First-principles data

unsupported 8-cation-layer (101) slab cleaved from ferroelectric o-Hf$_{0.5}$Zr$_{0.5}$O$_{2}$ (Pca21), P$_{s}$ along c, interleaved Hf and Zr atomic layers, each surface carrying 1 H$_{2}$O and the positive one donating 1 H⁺ to the negative one, counts per 37 Å² cell
functional: PBEsol on r²SCAN+rVV10 geometries
remark: not checked against measurements; sensitive to the arrangement of H
vacuum level offset ΔE$_{vac}$ (positive polar face minus negative polar face): -0.26 eV

unsupported 8-cation-layer (011) slab cleaved from ferroelectric o-HfO$_{2}$ (Pca21), polar axis [001], Cl-substituted surfaces, 1 O per 37 Å² on each face exchanged for 2 Cl apiece
functional: r²SCAN on r²SCAN+rVV10 geometries
remark: not checked against measurements; it may have no barrier to the lower form; only metastable
vacuum level offset ΔE$_{vac}$ (positive polar face minus negative polar face): -1.39 eV

unsupported 8-cation-layer (101) slab cleaved from ferroelectric o-ZrO$_{2}$ (Pca21), polar axis [001], H$_{2}$O-covered surfaces (4 H$_{2}$O/37 Å² each)
functional: PBEsol on r²SCAN+rVV10 geometries
remark: not checked against measurements; it may have no barrier to the lower form; some molecules are loosely bound and turn easily; sensitive to the arrangement of H; only metastable
vacuum level offset ΔE$_{vac}$ (positive polar face minus negative polar face): -2.73 eV